Calculated properties

crystal  space group  functional  result
Zr2TaC2  C2/c  r2SCAN  plasma frequency 3.69 eV; rms Fermi velocity 4.94 ×10⁵ m/s; resistivity times mean free path 18.5 ×10⁻¹⁶ Ω m²; lowest plasma frequency 3.03 eV; highest plasma frequency 4.34 eV; resistivity times mean free path along best axis 13.7 ×10⁻¹⁶ Ω m²
GaMgLa  Pnma  r2SCAN  electrons per atom (filled shells, La 5d) 2.3; band centre from the Fermi level (filled shells, La 5d) -1.76 eV; electrons per atom (filled shells, La 4f) 0.1; band centre from the Fermi level (filled shells, La 4f) -1.11 eV; electrons per atom (filled shells, Ga 4s) 1.3; band centre from the Fermi level (filled shells, Ga 4s) -6.15 eV
BiSnSr  Cm  r2SCAN+rVV10  width of hyperbolic range 0.00 eV; mean interband ε2 from 800 to 2500 nm 39
PdAl6  Cmcm  r2SCAN  reflectance (450 nm) 77 %; reflectance (550 nm) 80 %; reflectance (633 nm) 81 %; reflectance (650 nm) 81 %